Calculated properties

Crystal & Theory & Remark & Total activation energy for diffusion along [001] [eV] & Total activation energy for diffusion along [1-20] [eV] & Activation energy difference relative to bulk diffusion, along the easiest direction [eV] & Q$_{gb}$,min − Q$_{bulk}$ + E$_{seg}$ [eV] \\
\hline
tungsten diffusion along the Σ5 (210)[001] symmetric tilt grain boundary in fcc iridium & PBEsol & the same calculation in r2SCAN missed its lab check & 3.12 & 3.45 & -2.04 & -2.15 \\